| Crystal | Case | Functional | Remark | Result |
|---|---|---|---|---|
| a-La<sub>0.36</sub>Ge<sub>0.09</sub>Te<sub>0.55</sub>O<sub>1.82</sub> | - | r2SCAN+rVV10 | a learned potential made the glass; this method failed its lab check; its conductivities tend to be low | vibrational thermal conductivity at 600 K in the Allen–Feldman model 0.539 W m⁻¹ K⁻¹ |
| amorphous Ge36As21Te27S16 | - | r2SCAN with HSE06's shift | a learned potential made the glass | index of refraction at 1550 nm 3.997 |
| a-As<sub>21</sub>In<sub>17</sub>Se<sub>53</sub>Te<sub>9</sub> | - | r2SCAN+rVV10 | a learned potential made the glass | harmonic phonon specific heat at 100 K 0.208 J g⁻¹ K⁻¹; harmonic phonon specific heat at 150 K 0.242 J g⁻¹ K⁻¹; harmonic phonon specific heat at 200 K 0.258 J g⁻¹ K⁻¹; harmonic phonon specific heat at 250 K 0.266 J g⁻¹ K⁻¹; harmonic phonon specific heat at 300 K 0.270 J g⁻¹ K⁻¹; harmonic phonon specific heat at 400 K 0.275 J g⁻¹ K⁻¹ |
| a-Hf<sub>0.77</sub>Al<sub>0.12</sub>Ti<sub>0.11</sub>O<sub>1.94</sub> | - | r2SCAN+rVV10 | a learned potential made the glass | minimum thermal conductivity κ<sub>min</sub> at 300 K from the Cahill model 0.95 W m⁻¹ K⁻¹; glass-limit thermal conductivity from Cahill's formula for T ≫ Θ<sub>D</sub> 1.1 W m⁻¹ K⁻¹; compressional wave velocity 4.92 km s⁻¹; transverse sound velocity v<sub>t</sub> 2.57 km s⁻¹ |
| amorphous Si36H35N29 at 2.274 g/cm³ | - | r2SCAN+rVV10 | a learned potential made the glass; this method failed its lab check; its conductivities tend to be low | vibrational thermal conductivity at 100 K in the Allen–Feldman model 0.345 W m⁻¹ K⁻¹; vibrational thermal conductivity at 150 K in the Allen–Feldman model 0.501 W m⁻¹ K⁻¹; vibrational thermal conductivity at 200 K in the Allen–Feldman model 0.616 W m⁻¹ K⁻¹; vibrational thermal conductivity at 250 K in the Allen–Feldman model 0.704 W m⁻¹ K⁻¹; vibrational thermal conductivity at 400 K in the Allen–Feldman model 0.871 W m⁻¹ K⁻¹; vibrational thermal conductivity at 500 K in the Allen–Feldman model 0.933 W m⁻¹ K⁻¹ |
| a-La<sub>0.73</sub>Y<sub>0.18</sub>Al<sub>0.09</sub>O<sub>1.5</sub> | - | r2SCAN+rVV10 | a learned potential made the glass | ⟨Z*⟩ of Al 2.60 e; ⟨Z*⟩ of La 4.04 e; ⟨Z*⟩ of O -2.56 e; ⟨Z*⟩ of Y 3.71 e |
| a-Zr<sub>0.1818</sub>Al<sub>0.1818</sub>O<sub>0.6364</sub> | C interstitial defect, site-averaged | hybrid DFT (HSE06) | this method missed its lab check; a learned potential made the glass | vertical trap level above the valence band edge for q = 0 → +1 1.77 eV; vertical CTL (0 → +1) depth from the CBM 3.50 eV; vertical trap level above the valence band edge for q = -1 → 0 1.90 eV; vertical CTL (-1 → 0) depth from the CBM 3.37 eV; vertical trap level above the valence band edge for q = -1 → -2 4.89 eV; vertical CTL (-1 → -2) depth from the CBM 0.38 eV |
| a-Ge<sub>42</sub>Si<sub>22</sub>Te<sub>36</sub> | - | r2SCAN+rVV10 | a learned potential made the glass | ⟨Z*⟩ of Ge 1.00 e; ⟨Z*⟩ of Si 0.71 e; ⟨Z*⟩ of Te -1.60 e |